Computed values

When Pd3 Ti1 (I4/mmm, tetragonal) is calculated with r²SCAN, the r2SCAN electron-phonon resistivity at 300 K in the lowest-resistivity direction is 11.94 micro-ohm cm, the ρ_max/ρ_min over crystal directions in r2SCAN is 1.33, the phonon contribution to the resistivity at 77 K (Ziman formula, r2SCAN meta-GGA) is 2.19 micro-ohm cm, the r2SCAN relative temperature coefficient of the electron-phonon resistivity, d(ln ρ)/dT, at 300 K is 0.362 % per K, the r2SCAN Drude scattering time τ at 300 K is 21.4 fs and the intraband plasma energy at the r2SCAN level is 4.00 eV.

When Sr2Pd (I4/mmm) is calculated with r²SCAN, the r2SCAN electron-phonon resistivity at 300 K in the lowest-resistivity direction is 13.76 micro-ohm cm, the ρ_max/ρ_min over crystal directions in r2SCAN is 1.79, the phonon contribution to the resistivity at 77 K (Ziman formula, r2SCAN meta-GGA) is 4.46 micro-ohm cm, the r2SCAN relative temperature coefficient of the electron-phonon resistivity, d(ln ρ)/dT, at 300 K is 0.34 % per K, the r2SCAN Drude scattering time τ at 300 K is 24.3 fs and the intraband plasma energy at the r2SCAN level is 3.21 eV.

When Ge1 H1 La1 Ni1 (P4/nmm, tetragonal) is calculated with r²SCAN, the r2SCAN electron-phonon resistivity at 300 K in the lowest-resistivity direction is 37.86 micro-ohm cm.

We ran r²SCAN on Sn1 Th1 (Fm-3m, cubic) and found that its r2SCAN electron-phonon resistivity at 300 K in the lowest-resistivity direction is 35.67 micro-ohm cm, its ρ_max/ρ_min over crystal directions in r2SCAN is 1, its phonon contribution to the resistivity at 77 K (Ziman formula, r2SCAN meta-GGA) is 6.75 micro-ohm cm, its r2SCAN relative temperature coefficient of the electron-phonon resistivity, d(ln ρ)/dT, at 300 K is 0.35 % per K, its r2SCAN Drude scattering time τ at 300 K is 45.9 fs and its intraband plasma energy at the r2SCAN level is 1.73 eV.

When Au1 Li2 Pd1 (Fm-3m, cubic) is calculated with r²SCAN, the r2SCAN electron-phonon resistivity at 300 K in the lowest-resistivity direction is 4.15 micro-ohm cm, the ρ_max/ρ_min over crystal directions in r2SCAN is 1, the phonon contribution to the resistivity at 77 K (Ziman formula, r2SCAN meta-GGA) is 0.79 micro-ohm cm, the r2SCAN relative temperature coefficient of the electron-phonon resistivity, d(ln ρ)/dT, at 300 K is 0.367 % per K, the r2SCAN Drude scattering time τ at 300 K is 20.7 fs and the intraband plasma energy at the r2SCAN level is 7.55 eV.

We ran r²SCAN on Sr4Pt4GeP3 (R3) and found that its r2SCAN electron-phonon resistivity at 300 K in the lowest-resistivity direction is 211.96 micro-ohm cm, its ρ_max/ρ_min over crystal directions in r2SCAN is 1.26, its phonon contribution to the resistivity at 77 K (Ziman formula, r2SCAN meta-GGA) is 36.57 micro-ohm cm, its r2SCAN relative temperature coefficient of the electron-phonon resistivity, d(ln ρ)/dT, at 300 K is 0.365 % per K, its r2SCAN Drude scattering time τ at 300 K is 5.2 fs and its intraband plasma energy at the r2SCAN level is 2.04 eV.

We ran r²SCAN on ThCr2B6 (Immm) and found that its r2SCAN electron-phonon resistivity at 300 K in the lowest-resistivity direction is 12.62 micro-ohm cm, its ρ_max/ρ_min over crystal directions in r2SCAN is 1.68, its phonon contribution to the resistivity at 77 K (Ziman formula, r2SCAN meta-GGA) is 0.86 micro-ohm cm, its r2SCAN relative temperature coefficient of the electron-phonon resistivity, d(ln ρ)/dT, at 300 K is 0.517 % per K, its Drude transport lifetime τ_tr at T = 300 K is 25.1 fs and its intraband plasma energy at the r2SCAN level is 3.41 eV.

When As1 Ge1 Th2 (R-3m, rhombohedral) is calculated with r²SCAN, the r2SCAN electron-phonon resistivity at 300 K in the lowest-resistivity direction is 18.83 micro-ohm cm, the ρ_max/ρ_min over crystal directions in r2SCAN is 1.1, the phonon contribution to the resistivity at 77 K (Ziman formula, r2SCAN meta-GGA) is 3.49 micro-ohm cm, the r2SCAN relative temperature coefficient of the electron-phonon resistivity, d(ln ρ)/dT, at 300 K is 0.354 % per K, the r2SCAN Drude scattering time τ at 300 K is 14.4 fs and the intraband plasma energy at the r2SCAN level is 4.11 eV.

When LaMg2Si2 (P4/mmm) is calculated with r²SCAN, the r2SCAN electron-phonon resistivity at 300 K in the lowest-resistivity direction is 17.42 micro-ohm cm, the ρ_max/ρ_min over crystal directions in r2SCAN is 2.05, the phonon contribution to the resistivity at 77 K (Ziman formula, r2SCAN meta-GGA) is 2.69 micro-ohm cm, the phonon-limited temperature coefficient of resistivity α (300 K) is 0.378 % per K, the r2SCAN Drude scattering time τ at 300 K is 15.6 fs and the intraband plasma energy at the r2SCAN level is 3.86 eV.

We ran r²SCAN on H2 Li2 Pd1 (I4/mmm, tetragonal) and found that its r2SCAN electron-phonon resistivity at 300 K in the lowest-resistivity direction is 7.41 micro-ohm cm, its ρ_max/ρ_min over crystal directions in r2SCAN is 18.27, its phonon contribution to the resistivity at 77 K (Ziman formula, r2SCAN meta-GGA) is 0.79 micro-ohm cm, its r2SCAN relative temperature coefficient of the electron-phonon resistivity, d(ln ρ)/dT, at 300 K is 0.56 % per K, its Drude transport lifetime τ_tr at T = 300 K is 42.8 fs and its intraband plasma energy at the r2SCAN level is 3.25 eV.

When Ga2 Nb1 Zr3 (P-3m1, trigonal) is calculated with r²SCAN, the r2SCAN electron-phonon resistivity at 300 K in the lowest-resistivity direction is 45.53 micro-ohm cm, the ρ_max/ρ_min over crystal directions in r2SCAN is 2, the phonon contribution to the resistivity at 77 K (Ziman formula, r2SCAN meta-GGA) is 11.18 micro-ohm cm, the r2SCAN relative temperature coefficient of the electron-phonon resistivity, d(ln ρ)/dT, at 300 K is 0.357 % per K, the r2SCAN Drude scattering time τ at 300 K is 6.7 fs and the intraband plasma energy at the r2SCAN level is 3.26 eV.

We ran r²SCAN on Ca2Cu (I4/mmm) and found that its r2SCAN electron-phonon resistivity at 300 K in the lowest-resistivity direction is 13.51 micro-ohm cm, its ρ_max/ρ_min over crystal directions in r2SCAN is 1.13, its phonon contribution to the resistivity at 77 K (Ziman formula, r2SCAN meta-GGA) is 2.96 micro-ohm cm, its r2SCAN relative temperature coefficient of the electron-phonon resistivity, d(ln ρ)/dT, at 300 K is 0.346 % per K, its r2SCAN Drude scattering time τ at 300 K is 14.1 fs and its intraband plasma energy at the r2SCAN level is 4.86 eV.

We ran r²SCAN on Cu1 Sn2 Zr1 (P4/nmm, tetragonal) and found that its r2SCAN electron-phonon resistivity at 300 K in the lowest-resistivity direction is 24.37 micro-ohm cm.

We ran r²SCAN on Al1 C2 Ge1 Nb4 (P-6m2, hexagonal) and found that its r2SCAN electron-phonon resistivity at 300 K in the lowest-resistivity direction is 14.58 micro-ohm cm, its ρ_max/ρ_min over crystal directions in r2SCAN is 6.78, its phonon contribution to the resistivity at 77 K (Ziman formula, r2SCAN meta-GGA) is 2.31 micro-ohm cm, its phonon-limited temperature coefficient of resistivity α (300 K) is 0.41 % per K, its r2SCAN Drude scattering time τ at 300 K is 13.8 fs and its intraband plasma energy at the r2SCAN level is 4.17 eV.

We ran r²SCAN on Li3 Na1 O1 (R3m, rhombohedral) and found that its r2SCAN electron-phonon resistivity at 300 K in the lowest-resistivity direction is 8.10 micro-ohm cm, its ρ_max/ρ_min over crystal directions in r2SCAN is 43.53, its phonon-limited electrical resistivity at 77 K from the Ziman formula is 1.45 micro-ohm cm, its r2SCAN relative temperature coefficient of the electron-phonon resistivity, d(ln ρ)/dT, at 300 K is 0.41 % per K, its r2SCAN Drude scattering time τ at 300 K is 23.4 fs and its intraband plasma energy at the r2SCAN level is 4.17 eV.

When NaPtH3 (Pm-3m) is calculated with r²SCAN, the r2SCAN electron-phonon resistivity at 300 K in the lowest-resistivity direction is 1.27 micro-ohm cm, the ρ_max/ρ_min over crystal directions in r2SCAN is 1, the phonon-limited electrical resistivity at 77 K from the Ziman formula is 0.05 micro-ohm cm, the r2SCAN relative temperature coefficient of the electron-phonon resistivity, d(ln ρ)/dT, at 300 K is 1 % per K, the r2SCAN Drude scattering time τ at 300 K is 62.9 fs and the intraband plasma energy at the r2SCAN level is 7.82 eV.

We ran r²SCAN on Al4 Ba1 (I4/mmm, tetragonal) and found that its r2SCAN electron-phonon resistivity at 300 K in the lowest-resistivity direction is 18.42 micro-ohm cm, its ρ_max/ρ_min over crystal directions in r2SCAN is 3.61, its phonon contribution to the resistivity at 77 K (Ziman formula, r2SCAN meta-GGA) is 3.85 micro-ohm cm, its r2SCAN relative temperature coefficient of the electron-phonon resistivity, d(ln ρ)/dT, at 300 K is 0.37 % per K, its Drude transport lifetime τ_tr at T = 300 K is 13.0 fs and its intraband plasma energy at the r2SCAN level is 3.93 eV.

When Ti6IrSb (Pm-3) is calculated with r²SCAN, the r2SCAN electron-phonon resistivity at 300 K in the lowest-resistivity direction is 161.26 micro-ohm cm.

When Y3P2Se (Immm) is calculated with r²SCAN, the r2SCAN electron-phonon resistivity at 300 K in the lowest-resistivity direction is 15.25 micro-ohm cm, the ρ_max/ρ_min over crystal directions in r2SCAN is 1.06, the phonon contribution to the resistivity at 77 K (Ziman formula, r2SCAN meta-GGA) is 1.94 micro-ohm cm, the r2SCAN relative temperature coefficient of the electron-phonon resistivity, d(ln ρ)/dT, at 300 K is 0.379 % per K, the r2SCAN Drude scattering time τ at 300 K is 16.7 fs and the intraband plasma energy at the r2SCAN level is 4.33 eV.

We ran r²SCAN on Mg1 Rh1 Te1 (F-43m, cubic) and found that its r2SCAN electron-phonon resistivity at 300 K in the lowest-resistivity direction is 21.32 micro-ohm cm, its ρ_max/ρ_min over crystal directions in r2SCAN is 1, its phonon contribution to the resistivity at 77 K (Ziman formula, r2SCAN meta-GGA) is 3.98 micro-ohm cm, its r2SCAN relative temperature coefficient of the electron-phonon resistivity, d(ln ρ)/dT, at 300 K is 0.351 % per K, its r2SCAN Drude scattering time τ at 300 K is 8.8 fs and its intraband plasma energy at the r2SCAN level is 5.11 eV.

When As1 S1 Sc2 (R-3m, rhombohedral) is calculated with r²SCAN, the r2SCAN electron-phonon resistivity at 300 K in the lowest-resistivity direction is 17.45 micro-ohm cm, the ρ_max/ρ_min over crystal directions in r2SCAN is 1.11, the phonon contribution to the resistivity at 77 K (Ziman formula, r2SCAN meta-GGA) is 1.97 micro-ohm cm, the r2SCAN relative temperature coefficient of the electron-phonon resistivity, d(ln ρ)/dT, at 300 K is 0.384 % per K, the r2SCAN Drude scattering time τ at 300 K is 10.8 fs and the intraband plasma energy at the r2SCAN level is 4.93 eV.

We ran r²SCAN on Ge3 Ni1 Sr1 (I4mm, tetragonal) and found that its r2SCAN electron-phonon resistivity at 300 K in the lowest-resistivity direction is 17.77 micro-ohm cm, its ρ_max/ρ_min over crystal directions in r2SCAN is 1.55, its phonon-limited electrical resistivity at 77 K from the Ziman formula is 3.26 micro-ohm cm, its r2SCAN relative temperature coefficient of the electron-phonon resistivity, d(ln ρ)/dT, at 300 K is 0.36 % per K, its r2SCAN Drude scattering time τ at 300 K is 10.5 fs and its intraband plasma energy at the r2SCAN level is 4.82 eV.

When Zr2GaSb3 (P-4m2) is calculated with r²SCAN, the r2SCAN electron-phonon resistivity at 300 K in the lowest-resistivity direction is 21.87 micro-ohm cm.

We ran r²SCAN on Sc2TlC (P63/mmc) and found that its r2SCAN electron-phonon resistivity at 300 K in the lowest-resistivity direction is 9.34 micro-ohm cm, its ρ_max/ρ_min over crystal directions in r2SCAN is 84.49, its phonon contribution to the resistivity at 77 K (Ziman formula, r2SCAN meta-GGA) is 2.97 micro-ohm cm, its r2SCAN relative temperature coefficient of the electron-phonon resistivity, d(ln ρ)/dT, at 300 K is 0.35 % per K, its Drude transport lifetime τ_tr at T = 300 K is 24.7 fs and its intraband plasma energy at the r2SCAN level is 3.77 eV.

We ran r²SCAN on BaSrCu2 (R3m) and found that its r2SCAN electron-phonon resistivity at 300 K in the lowest-resistivity direction is 25.40 micro-ohm cm, its ρ_max/ρ_min over crystal directions in r2SCAN is 1.04, its phonon contribution to the resistivity at 77 K (Ziman formula, r2SCAN meta-GGA) is 5.37 micro-ohm cm, its r2SCAN relative temperature coefficient of the electron-phonon resistivity, d(ln ρ)/dT, at 300 K is 0.34 % per K, its r2SCAN Drude scattering time τ at 300 K is 23.2 fs and its intraband plasma energy at the r2SCAN level is 2.86 eV.

When inverse perovskite La3InN is calculated with r²SCAN, the r2SCAN electron-phonon resistivity at 300 K in the lowest-resistivity direction is 40.15 micro-ohm cm, the ρ_max/ρ_min over crystal directions in r2SCAN is 1, the phonon contribution to the resistivity at 77 K (Ziman formula, r2SCAN meta-GGA) is 6.85 micro-ohm cm, the r2SCAN relative temperature coefficient of the electron-phonon resistivity, d(ln ρ)/dT, at 300 K is 0.365 % per K, the r2SCAN Drude scattering time τ at 300 K is 12.8 fs and the intraband plasma energy at the r2SCAN level is 3.08 eV.

When Ga1 Hf2 Sb1 Te2 (P-4m2, tetragonal) is calculated with r²SCAN, the r2SCAN electron-phonon resistivity at 300 K in the lowest-resistivity direction is 32.51 micro-ohm cm, the ρ_max/ρ_min over crystal directions in r2SCAN is 3.3, the phonon contribution to the resistivity at 77 K (Ziman formula, r2SCAN meta-GGA) is 7.35 micro-ohm cm, the r2SCAN relative temperature coefficient of the electron-phonon resistivity, d(ln ρ)/dT, at 300 K is 0.354 % per K, the r2SCAN Drude scattering time τ at 300 K is 40.2 fs and the intraband plasma energy at the r2SCAN level is 1.70 eV.

When B4 P3 Ti1 V4 (P-6m2, hexagonal) is calculated with r²SCAN, the r2SCAN electron-phonon resistivity at 300 K in the lowest-resistivity direction is 16.78 micro-ohm cm, the ρ_max/ρ_min over crystal directions in r2SCAN is 1.67, the phonon contribution to the resistivity at 77 K (Ziman formula, r2SCAN meta-GGA) is 0.86 micro-ohm cm, the phonon-limited temperature coefficient of resistivity α (300 K) is 0.472 % per K, the r2SCAN Drude scattering time τ at 300 K is 27.8 fs and the intraband plasma energy at the r2SCAN level is 3.01 eV.

When Li6 Sb1 (R-3m, rhombohedral) is calculated with r²SCAN, the r2SCAN electron-phonon resistivity at 300 K in the lowest-resistivity direction is 19.74 micro-ohm cm, the ρ_max/ρ_min over crystal directions in r2SCAN is 2.02, the phonon contribution to the resistivity at 77 K (Ziman formula, r2SCAN meta-GGA) is 3.12 micro-ohm cm, the r2SCAN relative temperature coefficient of the electron-phonon resistivity, d(ln ρ)/dT, at 300 K is 0.385 % per K, the r2SCAN Drude scattering time τ at 300 K is 14.6 fs and the intraband plasma energy at the r2SCAN level is 3.76 eV.

We ran r²SCAN on Hf1 Os3 Ti2 (P4/mmm, tetragonal) and found that its r2SCAN electron-phonon resistivity at 300 K in the lowest-resistivity direction is 4.84 micro-ohm cm, its ρ_max/ρ_min over crystal directions in r2SCAN is 1.19, its phonon contribution to the resistivity at 77 K (Ziman formula, r2SCAN meta-GGA) is 0.61 micro-ohm cm, its r2SCAN relative temperature coefficient of the electron-phonon resistivity, d(ln ρ)/dT, at 300 K is 0.384 % per K, its Drude transport lifetime τ_tr at T = 300 K is 61.7 fs and its intraband plasma energy at the r2SCAN level is 3.94 eV.

When Be2 Co1 Pt1 (Fm-3m, cubic) is calculated with r²SCAN, the r2SCAN electron-phonon resistivity at 300 K in the lowest-resistivity direction is 2.94 micro-ohm cm, the ρ_max/ρ_min over crystal directions in r2SCAN is 1, the phonon contribution to the resistivity at 77 K (Ziman formula, r2SCAN meta-GGA) is 0.31 micro-ohm cm, the r2SCAN relative temperature coefficient of the electron-phonon resistivity, d(ln ρ)/dT, at 300 K is 0.431 % per K, the r2SCAN Drude scattering time τ at 300 K is 38.3 fs and the intraband plasma energy at the r2SCAN level is 6.59 eV.

When Zr2CS MAX phase (P63/mmc) is calculated with r²SCAN, the r2SCAN electron-phonon resistivity at 300 K in the lowest-resistivity direction is 13.40 micro-ohm cm, the ρ_max/ρ_min over crystal directions in r2SCAN is 2.02, the phonon contribution to the resistivity at 77 K (Ziman formula, r2SCAN meta-GGA) is 1.32 micro-ohm cm, the r2SCAN relative temperature coefficient of the electron-phonon resistivity, d(ln ρ)/dT, at 300 K is 0.44 % per K, the r2SCAN Drude scattering time τ at 300 K is 28.4 fs and the intraband plasma energy at the r2SCAN level is 3.27 eV.